DFT results

LiLa₂FeO₆ (R3̄, #148), Ir-on-Fe substitution, substitution level 1/4 by vdW-DF-cx (remark: not the ground state) → net spin moment of the cell 11 μB, largest spin moment on one atom 2.198 μB
MoN (P6₃/mmc, #194), Ce-on-Mo substitution (site 1 of 2), substitution level 1/16 by hybrid DFT (HSE06) → density of states within about 0.4 eV of the Fermi level 0.292 states/eV per atom
Ga4Se3S (C2/m), sheet, 1 layer by rVV10 (remark: doubtful) → electron affinity 4.2 eV
TaRh, (001) surface slab, t_film ≈ 11 Å, surface ∥ parent {0001}_hex, Cu replacing the outermost Rh by DFT-LDA → theoretical band gap 0.0 eV
LaAl₃Si (I4mm, #107), neutral vacant La site, 25-atom supercell, referenced to the pure elements by r²SCAN+rVV10 (remark: doubtful: it includes the strain energy of another functional's geometry) → formation energy 3.4 eV
TaMoNiAl (F-43m) by PET-OMat-S (machine-learned potential) → formation energy -0.2 eV/atom
CaAuAs (P6₃mc, #186), (112̄0) facet, 8.8 Å thick film by DFT-LDA (remark: doubtful: it includes the strain energy of another functional's geometry) → surface energy 1.0 J/m2
ScRhAu₂ (P4/mmm, #123), neutral vacant Rh site, 32-atom supercell, referenced to the pure elements by DFT (PBEsol) → formation energy 1.9 eV
Ga3AlAs4 (P3m1), (11-20) surface, 10.0 Å film by DFT (r2SCAN) → electron affinity 3.8 eV
β-UCdO₄, (010) facet, 3.5 Å thick film by hybrid DFT (HSE06) → mean distance to the nearest neighbour 2.101 Å, distance between the film's outermost nuclei 2.412 Å, shortest distance between two atoms 2.030 Å
Ba₃PdSn₃ (P1̄, #2), neutral vacant Pd site, 28-atom supercell, referenced to the pure elements by DFT (r2SCAN) (remark: doubtful: this method may have relaxed the cell to another structure than the given one) → formation energy 1.3 eV
HgZn3S4 (Amm2) by PET-MAD-S 1.6+D3(BJ) (machine-learned potential) → shear modulus (Hill average) 23.53 GPa, Young's modulus (Hill average) 63.66 GPa, Poisson's ratio (Hill average) 0.352, longitudinal speed of sound in a polycrystal 4.437 km/s, transverse speed of sound in a polycrystal 2.118 km/s, elastic Debye temperature 258.0 K
FeGe2 (P42/mnm) by DFT (PBEsol) → lattice constant a 5.792 Å, lattice constant c 2.912 Å
Cu₂Ru₃O₈ (C2/m, #12), (100) facet, 4.7 Å thick film by DFT-LDA → magnetic moment 0.1 μB/atom
rhombohedral Cs₄PbBr₆, Au-on-Pb substitution, substitution level 1/4 by DFT (r2SCAN) → net spin moment of the cell 1 μB, largest spin moment on one atom 0.399 μB
CoSi₄ (P3₁21, #152), Fe-on-Co substitution, substitution level 1/6 by r²SCAN+rVV10 → density of states within about 0.4 eV of the Fermi level 0.209 states/eV per atom
FeNi₃Ga₁₂ (Amm2, #38) by DFT (PBEsol) → theoretical band gap 0.0 eV
NbMoCr₂C₂ (P4mm, #99), (110) facet, 4.3 Å thick film by TM → work function 4.4 eV
Co₂PtTe₄ (I4₁/amd, #141), Se-on-Te substitution, substitution level 1/16 by BEEF-vdW (remark: doubtful: it includes the strain energy of another functional's geometry) → substitution energy 0.0 eV
YPt2In (P21/m), (010) surface, 10.9 Å film by hybrid DFT (HSE06) (remark: doubtful: it includes the strain energy of another functional's geometry) → surface energy 1.4 J/m2
V3Ir5 (Amm2), Rh substituting for Ir (site 2 of 3), 1 in 20 by hybrid DFT (HSE06) (remark: doubtful: it includes the strain energy of another functional's geometry) → substitution energy 0.1 eV
FeW₇B₄ (C2/m, #12), near configuration by hybrid DFT (HSE06) → density of states within about 0.4 eV of the Fermi level 0.344 states/eV per atom, spin polarisation near the Fermi level -8.53 %, net spin moment of the cell 5.219 μB, largest spin moment on one atom 3.052 μB
RbScS2 (R3m) by HISS → theoretical band gap 3.4 eV
Hf₂Nb₂WC₅ (R3m, #160), B-on-C substitution (next to 3 Hf and 3 W), substitution level 1/20 by DFT (r2SCAN) → lattice constant a 3.199 Å, lattice constant c 39.12 Å, mean distance from the doped site to its 6 nearest neighbours 2.300 Å, change in volume per atom 0.475 %
LaFeAl₁₁ (P1̄, #2) by OFR2 → density of states within about 0.4 eV of the Fermi level 0.461 states/eV per atom
Ni₄Au₃ (I4/mmm, #139) by r²SCAN+rVV10 → magnetic moment 0.4 μB/atom
ZnIn₂Se₃S (Cm, #8) by PET-OMat-S (machine-learned potential) → transverse speed of sound in a polycrystal 1.993 km/s, elastic Debye temperature 218.9 K
HfTiS₄, Nb-on-Hf substitution in a sheet, substitution level 1/6 by DFT (r2SCAN) (remark: doubtful) → work function 5.6 eV
Ru₂Co₂CuAl₅ (P4/mmm, #123) by MACE-MPA-0 (machine-learned potential) → volume 13 Å³/atom
CrWTiHf₂N₅ (Imm2, #44) by DFT (PBEsol) → magnetic moment 0.2 μB/atom
Sr₃Ta₄O₁₂ (Im3̄, #204), neutral vacant O site, supercell of 38 atoms by DFT (PBEsol) → density of states within about 0.4 eV of the Fermi level 0.201 states/eV per atom
ZnHfN₂ (R3̄m, #166) by DFT (PBEsol) → lowest optical phonon at the zone centre (negative if imaginary) 89.15 cm⁻¹, mean electronic relative permittivity 8.145, long-wavelength refractive index (mean over directions) 2.854, birefringence (extraordinary less ordinary index) 0.062